Compound, Symmetry, System, Method, Remark, Result
"amorphous mixed oxide of indium, gallium and zinc in the atomic proportions 3:1:2", -, "O atom (neighbours In at 2.05 Å (which has 6 O), In at 2.11 Å (5 O), In at 2.20 Å (6 O)), defect-free, quenched sample 3, 1 eV broadening, energy scale calibrated to ZnO's measured peak", r2SCAN with half a core hole, such values missed their lab check; a learned potential made the glass, rising-edge energy at 0.25 Mb in the O K-edge absorption spectrum 531.30 eV; spectral centroid Ec of the oxygen K-edge absorption in the range 528 to 548 eV 538.36 eV; position of the 1st of 2 absorption peaks at the O K edge 533.5 eV; energy position of oxygen K-edge XANES peak 2 of 2 535.8 eV
hexagonal Si3N4, "P6_3/m, #176", "β-Si3N4-type structure, in tension along [10-10], other stresses relaxed", HSE06 on r2SCAN geometries, on a coarse k-mesh that may miss the band edges, Eg at σ_max(r2SCAN) 2.72 eV
InGaZnO4, P2/m, "Fe migration by the interstitial mechanism, with its cations ordered, path: the lowest for long-range travel along one line, charge +3", DFT-HSE06, not checked against measurements, diffusion energy barrier 1.18 eV; activation volume for migration (positive when the barrier increases with pressure) 0.9 Å³
dried a-SiO2 slab with a free OH coverage of 1.4 nm⁻² and strained Si exposed at the surface, -, "surface O atom (bonded to 3 Si; 3.7 Å below the adsorbate-free surface's top heavy atom) beside reacted CO2 (inserted into a surface Si-O bond), coverage 0.69 per nm²", r2SCAN+rVV10, "one small patch, and a learned potential made the glass; the surface is metastable, as it has a lower form; other products may be lower", shortest O–Si bond length 1.71 Å; length of the longest oxygen–silicon bond 2.01 Å